Computed values

rock salt sodium bromide ([001] axis strained by +2%, remaining dimensions unchanged) was studied in r²SCAN+D3(BJ), where its elastic strain energy equals 1.539 meV/atom and its uniaxial tensile stress (negative in compression) equals 0.964 GPa.

Within MEAM (force field), B2 PdCu [Pm-3m] (+1% uniaxial deformation along [110]) is found to have an elastic strain energy of 0.270 meV/atom and a uniaxial tensile stress (negative in compression) of 0.714 GPa.

Within GGA-PBE, zinc-blende GaSb [F-43m] (-2.4% biaxial strain in the (001) plane) is found to have an elastic strain energy of 8.729 meV/atom and an avg. in-plane stress (+ = tension) of -2.027 GPa.

MgZn2O3 [I-4m2] (+2% (100) biaxial strain, out-of-plane dimension fixed) was studied in LDA, where its elastic strain energy equals 9.258 meV/atom and its avg. in-plane stress (+ = tension) equals 6.133 GPa.

wurtzite silicon carbide (-1.2% uniaxial deformation along [0001]) was studied in LDA, where its elastic strain energy equals 2.615 meV/atom and its uniaxial tensile stress (negative in compression) equals -6.953 GPa.

TiSi2C3 [P3m1] (+1.5% biaxial strain in the (0001) plane) was studied in LDA, where its elastic strain energy equals 7.242 meV/atom and its avg. in-plane stress (+ = tension) equals 6.920 GPa.

AlBP2 [P3m1] (+3% uniaxial strain along [1-100]) was studied in PET-OMat-S (machine-learned potential), where its elastic strain energy equals 7.372 meV/atom and its uniaxial tensile stress (negative in compression) equals 4.790 GPa.

antifluorite lithium selenide [Fm-3m] (-2% isotropic strain within the (111) plane) was studied in PBE+D3(BJ), where its elastic strain energy equals 4.047 meV/atom and its avg. in-plane stress (+ = tension) equals -1.998 GPa.

Within r²SCAN, ordered Ge0.25Si0.75 [Fmm2] (-1% uniaxial deformation along [100]) is found to have an elastic strain energy of 1.234 meV/atom and a uniaxial tensile stress (negative in compression) of -1.771 GPa.

Within Tersoff (force field), zinc blende ZnO (-3% uniaxial deformation along [111]) is found to have an elastic strain energy of 4.947 meV/atom and a uniaxial tensile stress (negative in compression) of -4.410 GPa.

rorisite (CaFCl) [P4/nmm] (+3% isotropic strain within the (001) plane) was studied in PET-OMat-S (machine-learned potential), where its elastic strain energy equals 6.320 meV/atom and its avg. in-plane stress (+ = tension) equals 1.966 GPa.

aluminum (Al) [Fm-3m] (-1% uniaxial deformation along [001]) was studied in PET-OMAD-S (machine-learned potential), where its elastic strain energy equals 0.439 meV/atom and its uniaxial tensile stress (negative in compression) equals -0.852 GPa.